Ca₂Cu₃Sb (No. 166), at the lattice parameters of Ca₂Pd₃Sb | HISS+SOC | density of states within about 0.2 eV of the Fermi energy 0.388 states/eV per atom
wurtzite ZnS (P63mc), +2.25% shear strain between [1-100] and [0001] | DFT (PBEsol) | energy relative to the unstrained structure 0.857 meV per atom | tangential stress 0.641 GPa
ordered Sn₀.₅Ge₀.₅Se₂ (No. 112) | r2SCAN meta-GGA | formation energy -0.34 eV/atom
Ga₂Al₂N₃P (No. 35), biaxial ε_∥ = +1%, (001) plane | PET-MAD-S 1.6 (machine-learned potential) (remark: without LO-TO splitting) | highest optical phonon frequency at Γ 623 cm-1
HgInGaTe4 (I-4) | DFT (PBEsol) | Debye temperature Θ_D from the average sound velocity 165.1 K
SiSSe (No. 65), P = 2 GPa | r2SCAN+D3(BJ) (remark: doubtful) | direction-averaged lattice contribution to the thermal conductivity at 300 K 10.47 W/m-K | average lattice thermal conductivity of the isotopically pure crystal at 300 K 11.11 W/m-K
CrGa2Se4 (P-3m1), on the lattice of CrGa2S4 | HSE06 hybrid DFT | highest spin magnetic moment among all atomic sites 3.617 μ_B
Ta₂NiAl₃ (No. 194), P = 20 GPa | r2SCAN meta-GGA | lattice parameter a 4.930 Å | unit-cell parameter c 7.587 Å | calculated density 10.43 g cm⁻³ | average nearest-neighbor distance 2.508 Å | shortest Ta–X distance (X in the first shell) 2.767 Å | longest Ta–X distance (X = first-shell neighbor) 3.026 Å
LaAuS3 (P21/m) | PBEsol+D3(BJ) (remark: doubtful: it includes the strain energy of another functional's geometry) | formation energy -1.15 eV/atom
Fr₂YInI₆ (No. 225) | r2SCAN+D3(BJ)-ATM | formation energy -1.68 eV/atom
Li₂AgPSe₂S₂ (No. 42) | SevenNet-0 (machine-learned potential) | polycrystalline shear modulus in the Voigt-Reuss-Hill approximation 7.62 GPa | VRH-averaged elastic modulus E 20.87 GPa | highest Gamma-point phonon wavenumber of the calculated cell 439.2 cm-1 | energy relative to the composition-weighted average of Li₂AgPS₄ and Li₂AgPSe₄ in their I4̄2m forms 3.369 meV per atom | Poisson's ratio (Hill) 0.370 | aggregate compressional wave velocity V_P 3.260 km s⁻¹
Sb₂O₅ (No. 43), biaxial ε_∥ = +2%, (001) plane | CAM-B3LYP+SOC | calculated lowest direct band-gap energy E_dir 5.481 eV